First-principles data

cleavage of the Ge–O bond by H3PO4 in water for the Ge(OH)3-OGe(OH)3 cluster model of GeO2, 6 further explicit waters, etchant at 1 mol/L, associative path
functional: ωB97M-V/C-PCM//B3LYP-D4
remark: this method missed its lab check; B3LYP-D4 and ωB97M-V disagree, so the saddle may be misplaced
ΔG‡ at 25 °C (maximum rise in G from the reactants or any prior minimum): 56.8 kJ mol⁻¹
base-10 logarithm of the per-bond Eyring rate in s⁻¹ at 25 °C and an etchant concentration of 1 mol L⁻¹: 2.9

aqueous-phase reaction of H3PO4 with the cyclic silicon nitride cluster SiF2NH(SiH2NH) that breaks the Si–N bond of SiF2-NH, 3 further explicit waters, etchant at 1 mol/L, associative path
functional: PBE0-D3(BJ)/SMD//B3LYP-D4
remark: this method missed its lab check; ωB97M-V's Si-N barriers are far below those from measured etch rates
ΔG‡ at 25 °C (maximum rise in G from the reactants or any prior minimum): 40.3 kJ mol⁻¹
base-10 logarithm of the per-bond Eyring rate in s⁻¹ at 25 °C and an etchant concentration of 1 mol L⁻¹: 5.7

the aqueous cleavage of the Si-Si bond of SiH2(SiH3)-SiH3 (a cluster model of silicon) by HF, 4 further explicit waters, etchant at 1 mol/L, an alternative to the lowest path found, associative path
functional: ωB97M-V/SMD//B3LYP-D4
remark: this method missed its lab check
ΔG‡ at 25 °C (maximum rise in G from the reactants or any prior minimum): 108.6 kJ mol⁻¹

HF2⁻-induced Ge-H bond rupture in the Ge(GeH3)3-H germanium cluster, with NH4⁺, in water, 3 further explicit waters, etchant at 1 mol/L, its parts already together, direct path with no adduct
functional: LC-ωPBE-D3(BJ)/SMD//B3LYP-D4
remark: this method missed its lab check; ωB97M-V's barriers for Ge and SiGe are far above those from measured etch rates
ΔG‡ at 25 °C (maximum rise in G from the reactants or any prior minimum): 135.9 kJ mol⁻¹
log10 of the per-bond transition state theory rate in s⁻¹ at 25 °C with 1 M preformed etchant complex: -11.0

reaction of SiH(GeH3)(OH)–GeH3 (model compound for SiGe) with HF and the H3O⁺ ion that cleaves the Si–Ge linkage in water, 3 further explicit waters, etchant at 1 mol/L, its parts already together, an alternative to the lowest path found, associative path
functional: ωB97M-V/C-PCM//B3LYP-D4
remark: this method missed its lab check; ωB97M-V's barriers for Ge and SiGe are far above those from measured etch rates
ΔG‡ at 25 °C (maximum rise in G from the reactants or any prior minimum): 125.4 kJ mol⁻¹

cleavage of the Ge–O bond by HF in water for the Ge(OH)3-OGe(OH)3 cluster model of GeO2, 6 further explicit waters, etchant at 1 mol/L, associative path
functional: r2SCAN-D4/SMD//B3LYP-D4
remark: this method missed its lab check
ΔG‡ at 25 °C (maximum rise in G from the reactants or any prior minimum): 16.8 kJ mol⁻¹
base-10 logarithm of the per-bond Eyring rate in s⁻¹ at 25 °C and an etchant concentration of 1 mol L⁻¹: 9.8

aqueous cleavage of the Ti-N bond of Ti(OOH)(OH)2-NHTi(OH)3 (a cluster model of titanium nitride in peroxide) by HF2⁻, 3 further explicit waters, etchant at 1 mol/L, a path on which the metal first binds the new group
functional: ωB97M-V/C-PCM//B3LYP-D4
remark: this method missed its lab check; a structure keeps a stray imaginary mode; rough, as its top isn't a saddle; the metal has fewer neighbors than in many solids, so may react far more easily than its film; the metal may hold too few waters; ωB97M-V's barriers on metals are below measured ones; forms with a further bridge, which can be much lower, were left out
ΔG‡ at 25 °C (maximum rise in G from the reactants or any prior minimum): 16.3 kJ mol⁻¹
base-10 logarithm of the per-bond Eyring rate in s⁻¹ at 25 °C and an etchant concentration of 1 mol L⁻¹: 9.9

aqueous-phase hydrolysis of the W-O linkage by H3O⁺ in the WO2(OH)-OWO2OH cluster representing WO3, 2 further explicit waters, etchant at 1 mol/L, hydrolysis
functional: ωB97M-V/SMD//B3LYP-D4
remark: this method missed its lab check; rough, as its top isn't a saddle; the metal has fewer neighbors than in many solids, so may react far more easily than its film; the metal may hold too few waters; ωB97M-V's barriers on metals are below measured ones; forms with a further bridge, which can be much lower, were left out
ΔG‡ at 25 °C (maximum rise in G from the reactants or any prior minimum): 27.0 kJ mol⁻¹
base-10 logarithm of the per-bond Eyring rate in s⁻¹ at 25 °C and an etchant concentration of 1 mol L⁻¹: 8.1

aqueous-phase Si–H hydrolysis by H2O in the SiH(SiH3)(OH)-H cluster model of Si, 3 further explicit waters, in pure water, associative path
functional: LC-ωPBE-D3(BJ)/SMD//B3LYP-D4
remark: this method missed its lab check
ΔG‡ at 25 °C (maximum rise in G from the reactants or any prior minimum): 106.8 kJ mol⁻¹
decadic logarithm of the Eyring–Polanyi rate per bond in s⁻¹ at 25 °C in neat water: -5.9

Ga-O bond-breaking step in the aqueous HCl etching of In, Ga, Zn or Sn oxide (e.g. IGZO or ITO, modeled by the Ga(OH)2(H2O)-OIn(OH)2(H2O) cluster), 3 further explicit waters, etchant at 1 mol/L, its parts already together, a path on which the metal first binds the new group
functional: ωB97M-V/SMD//B3LYP-D4
remark: this method missed its lab check; the metal has fewer neighbors than in many solids, so may react far more easily than its film; the metal may hold too few waters; ωB97M-V's barriers on metals are below measured ones; forms with a further bridge, which can be much lower, were left out
ΔG‡ at 25 °C (maximum rise in G from the reactants or any prior minimum): 30.1 kJ mol⁻¹
log10 of the per-bond transition state theory rate in s⁻¹ at 25 °C with 1 M preformed etchant complex: 7.5

nucleophilic cleavage of the Si–O bond in Si(OH)3-OH by aqueous F⁻, 2 further explicit waters, etchant at 1 mol/L, associative path
functional: ωB97M-V/C-PCM//B3LYP-D4
remark: this method missed its lab check
ΔG‡ at 25 °C (maximum rise in G from the reactants or any prior minimum): 62.4 kJ mol⁻¹
base-10 logarithm of the per-bond Eyring rate in s⁻¹ at 25 °C and an etchant concentration of 1 mol L⁻¹: 1.9

aqueous cleavage of the Ga-O bond of Ga(OH)2(H2O)-OSn(OH)3 (a cluster model of an oxide of In, Ga, Zn or Sn, such as IGZO or ITO) by acid hydrolysis with H3O⁺, 3 further explicit waters, etchant at 1 mol/L, hydrolysis
functional: LC-ωPBE-D3(BJ)/SMD//B3LYP-D4
remark: this method missed its lab check; a structure keeps a stray imaginary mode; the metal has fewer neighbors than in many solids, so may react far more easily than its film; the metal may hold too few waters; ωB97M-V's barriers on metals are below measured ones; forms with a further bridge, which can be much lower, were left out
ΔG‡ at 25 °C (maximum rise in G from the reactants or any prior minimum): 47.3 kJ mol⁻¹
base-10 logarithm of the per-bond Eyring rate in s⁻¹ at 25 °C and an etchant concentration of 1 mol L⁻¹: 4.5

aqueous-phase oxidation of Ga(OH)2(H2O)-AsH2 (a cluster representing GaAs) at the Ga-As bond by the HO2⁻ ion, 3 further explicit waters, etchant at 1 mol/L, an alternative to the lowest path found, multistep oxidation
functional: ωB97M-V/C-PCM//B3LYP-D4
remark: this method missed its lab check; probably too high, as this functional overestimates saddles with a long O-O bond; the metal has fewer neighbors than in many solids, so may react far more easily than its film; the metal may hold too few waters; ωB97M-V's barriers on metals are below measured ones
ΔG‡ at 25 °C (maximum rise in G from the reactants or any prior minimum): 105.1 kJ mol⁻¹

solution-phase oxidation of the Si-Si linkage of SiF3-Si(GeH3)3 (a molecular cluster representing SiGe) by CH3C(O)OOH in water, 3 further explicit waters, etchant at 1 mol/L, multistep oxidation
functional: ωB97M-V/C-PCM//B3LYP-D4
remark: this method missed its lab check
ΔG‡ at 25 °C (maximum rise in G from the reactants or any prior minimum): 53.8 kJ mol⁻¹
base-10 logarithm of the per-bond Eyring rate in s⁻¹ at 25 °C and an etchant concentration of 1 mol L⁻¹: 3.4

the aqueous oxidation of the Si-H bond of Si(SiH3)3-H (a cluster model of silicon) by H2O2, 2 further explicit waters, etchant at 1 mol/L, an alternative to the lowest path found, one-step oxidation
functional: ωB97M-V/C-PCM//B3LYP-D4
remark: this method missed its lab check; a closed shell was kept, though an open one is lower; probably too high, as this functional overestimates saddles with a long O-O bond
ΔG‡ at 25 °C (maximum rise in G from the reactants or any prior minimum): 180.2 kJ mol⁻¹

the aqueous cleavage of the Ge-Ge bond of Ge(GeH3)(OH)2-GeH3 (a cluster model of germanium) by water, no further explicit waters, etchant at 1 mol/L, direct path with no adduct
functional: r2SCAN-D4/SMD//B3LYP-D4
remark: this method missed its lab check; ωB97M-V's barriers for Ge and SiGe are far above those from measured etch rates
ΔG‡ at 25 °C (maximum rise in G from the reactants or any prior minimum): 157.4 kJ mol⁻¹
decadic logarithm of the Eyring–Polanyi rate per bond in s⁻¹ at 25 °C in neat water: -14.8

wet-etch reaction in which aqueous F⁻ breaks the Si-H bond of a Si(SiH3)(SnH3)(OH)-H cluster modeling SiGeSn, 3 further explicit waters, etchant at 1 mol/L, associative path
functional: r2SCAN-D4/SMD//B3LYP-D4
remark: this method missed its lab check
ΔG‡ at 25 °C (maximum rise in G from the reactants or any prior minimum): 63.9 kJ mol⁻¹
base-10 logarithm of the per-bond Eyring rate in s⁻¹ at 25 °C and an etchant concentration of 1 mol L⁻¹: 1.6

cleavage of the Al–N bond by H3PO4 in water for the Al(OH)F(H2O)-NHAl(OH)2(H2O) cluster model of AlN, 3 further explicit waters, etchant at 1 mol/L, a path on which the metal first binds the new group
functional: ωB97M-V/C-PCM//B3LYP-D4
remark: this method missed its lab check; rough, as its top isn't a saddle; the metal has fewer neighbors than in many solids, so may react far more easily than its film; the metal may hold too few waters; ωB97M-V's barriers on metals are below measured ones; forms with a further bridge, which can be much lower, were left out
ΔG‡ at 25 °C (maximum rise in G from the reactants or any prior minimum): 67.7 kJ mol⁻¹
base-10 logarithm of the per-bond Eyring rate in s⁻¹ at 25 °C and an etchant concentration of 1 mol L⁻¹: 0.9

H2O2-driven scission of the Hf–O bond of Hf(OH)3–OTi(OH)3, a cluster model of doped or mixed HfO2, in aqueous solution without O–O scission, 3 further explicit waters, etchant at 1 mol/L, a path on which the metal first binds the new group
functional: r2SCAN-D4/SMD//B3LYP-D4
remark: this method missed its lab check; the metal has fewer neighbors than in many solids, so may react far more easily than its film; the metal may hold too few waters; ωB97M-V's barriers on metals are below measured ones; forms with a further bridge, which can be much lower, were left out
ΔG‡ at 25 °C (maximum rise in G from the reactants or any prior minimum): 54.1 kJ mol⁻¹
base-10 logarithm of the per-bond Eyring rate in s⁻¹ at 25 °C and an etchant concentration of 1 mol L⁻¹: 3.3

OH⁻-induced splitting of Hf(OH)F2-OHf(OH)3 (HfO2 model cluster) at its Hf–O bond under aqueous conditions, 3 further explicit waters, etchant at 1 mol/L, hydrolysis
functional: r2SCAN-D4/SMD//B3LYP-D4
remark: this method missed its lab check; the metal has fewer neighbors than in many solids, so may react far more easily than its film; the metal may hold too few waters; ωB97M-V's barriers on metals are below measured ones; forms with a further bridge, which can be much lower, were left out
ΔG‡ at 25 °C (maximum rise in G from the reactants or any prior minimum): 59.9 kJ mol⁻¹
base-10 logarithm of the per-bond Eyring rate in s⁻¹ at 25 °C and an etchant concentration of 1 mol L⁻¹: 2.3

the aqueous oxidation of the Si-Si bond of SiH2(NH2)-SiH3 (a cluster model of silicon-rich nitride) by H2O2, 3 further explicit waters, etchant at 1 mol/L, multistep oxidation
functional: PBE0-D3(BJ)/SMD//B3LYP-D4
remark: this method missed its lab check; probably overstates the barrier, as another protonated group would leave first
ΔG‡ at 25 °C (maximum rise in G from the reactants or any prior minimum): 62.0 kJ mol⁻¹
base-10 logarithm of the per-bond Eyring rate in s⁻¹ at 25 °C and an etchant concentration of 1 mol L⁻¹: 1.9

the aqueous cleavage of the In-O bond of InCl2(H2O)-OIn(OH)2(H2O) (a cluster model of In2O3) by H3PO4, 3 further explicit waters, etchant at 1 mol/L, a path on which the metal first binds the new group
functional: LC-ωPBE-D3(BJ)/SMD//B3LYP-D4
remark: this method missed its lab check; the metal has fewer neighbors than in many solids, so may react far more easily than its film; the metal may hold too few waters; ωB97M-V's barriers on metals are below measured ones; forms with a further bridge, which can be much lower, were left out
ΔG‡ at 25 °C (maximum rise in G from the reactants or any prior minimum): 32.4 kJ mol⁻¹
base-10 logarithm of the per-bond Eyring rate in s⁻¹ at 25 °C and an etchant concentration of 1 mol L⁻¹: 7.1

aqueous-phase oxidation of the Si-Si bond of SiH3-SiH3 (Si cluster model) by Cl2, 3 further explicit waters, etchant at 1 mol/L, one-step oxidation
functional: ωB97M-V/C-PCM//B3LYP-D4
remark: this method missed its lab check
ΔG‡ at 25 °C (maximum rise in G from the reactants or any prior minimum): 101.3 kJ mol⁻¹
base-10 logarithm of the per-bond Eyring rate in s⁻¹ at 25 °C and an etchant concentration of 1 mol L⁻¹: -5.0

the aqueous cleavage of the Si-Si bond of SiF3-Si(SiH3)(GeH3)2 (a cluster model of SiGe) by water, 3 further explicit waters, in pure water, associative path
functional: ωB97M-V/C-PCM//B3LYP-D4
remark: this method missed its lab check
ΔG‡ at 25 °C (maximum rise in G from the reactants or any prior minimum): 86.2 kJ mol⁻¹
decadic logarithm of the Eyring–Polanyi rate per bond in s⁻¹ at 25 °C in neat water: -2.3